[rev-vdW-DF2//r²SCAN+rVV10] clean ruthenium (0001) surface, reaction [C4H10O3P]H* + HfCl4 → [C4H10O3P]HfCl3* + HCl at a full inhibitor layer of butylphosphonic acid (bound by BuPO3H2 → PC4H10O3* + ½ H2; 5.7 per nm²), less one molecule per cell,, 1.57 nm² cell (remark: not checked against measurements; the reference layer relaxed to a lower form; the top may be a constrained point on the way into the layer): energy of the transition state with respect to the separated reactants = 1.64 eV
[HSE06-D3(BJ)//r²SCAN+rVV10] OH-terminated amorphous Al2O3 (7.2 OH nm⁻²), reaction [C5H9O2]* + Mo(CO)6 → [C5H9O2]Mo(CO)5* + CO at a full inhibitor layer of pivalic acid (bound by tBuCOOH + OH* → C5H9O2* + H2O; 3.6 per nm²), 1.11 nm² cell (remark: not checked against measurements; one patch of a glass that a learned potential made; the slab has a lower form): energy of the transition state with respect to the separated reactants = 1.41 eV, transition-state energy relative to the adsorbed state = 1.81 eV, ΔE, separated reactants → adsorbed products = 1.05 eV, reaction energy between isolated reactants and isolated products = 1.21 eV
[HSE06-D3(BJ)//r²SCAN+rVV10] amorphous WO3 surface bearing 4.1 OH groups per square nanometer, a model of the native oxide on W metal, reaction O-H* + MoO2Cl2 → O-MoO2Cl* + HCl at a full inhibitor layer of butanethiol (bound by BuSH + OH* → C4H9S* + H2O; 4.1 per nm²), less one molecule per cell,, 1.46 nm² cell (remark: not checked against measurements; one patch of a glass that a learned potential made): energy of the transition state with respect to the separated reactants = 0.17 eV, transition-state energy relative to the adsorbed state = 1.21 eV, shift of the transition-state energy by the inhibitor, inhibited less uninhibited surface, each at its best site = 0.49 eV, ΔE, separated reactants → adsorbed products = -1.15 eV, reaction energy between isolated reactants and isolated products = -0.70 eV
[r²SCAN+rVV10] non-crystalline SiBCN with 8 atom % H (represented by Si28B24N54C8H10), reaction B-N + HF → B-F + H-N of one molecule with one B-N bond, at one 1.46 Å bond picked as typical, with the attacked B bonded to 3 N, and the leaving N to 1 B and 2 Si at angles of 81° and 83° to the bond (remark: barely checked against measurements; the glass is a bond-switching model; this glass's gap and easiest reactions may be those of defects; probably about 0.2 eV too low, to judge by coupled cluster on molecules; the highest of 2 saddles; a higher saddle may lie on the way): transition-state energy relative to the gas-phase molecule and pristine glass = 0.77 eV